Computed values

Within r2SCAN+rVV10, a surface Si atom (bonded to O and 2 C, and to Si of the adsorbate; 1.4 Å below the adsorbate-free surface's top heavy atom) beside reacted SiH2 (turned into CH5Si (with CH3 from the slab, on Si)) on silylated SiO₂ (α-cristobalite, (101) face) with 2.4 –OSi(CH₃)₃ and 2.4 residual OH per nm² (surface coverage 0.61 nm⁻²) (remark: one of several forms of this termination; other products may be lower) is found to have a length of the Si–O bond of 1.67 Å, a shortest Si-C bond distance of 1.86 Å, a maximum bond distance r_max(Si–C) of 1.87 Å and a Si–Si bond length to the adsorbate of 2.36 Å.